First-principles data

With r2SCAN, we obtain for N substituting for C (next to 4 Si) in WSiC2 (P3m1, #156) (site fraction 1/16) an electronic density of states near the Fermi level (within about 0.4 eV) of 0.331 states/eV per atom.
With WC, we obtain for a (110)-oriented MoGeSi surface (I4mm, #107) (t_film = 6.9 Å) (remark: doubtful: it includes the strain energy of another functional's geometry) a γ_surf of 2.10 J m⁻².